First-principles data

| Formula | Space group | Case | Theory | Wavenumber of the lowest-lying optical phonon at the Brillouin zone centre (negative if imaginary) [cm-1] |
|---|---|---|---|---|
| rock-salt ZrN | Fm-3m | +2% biaxial strain in the (001) plane, other dimensions held | DFT-LDA | 462.0 |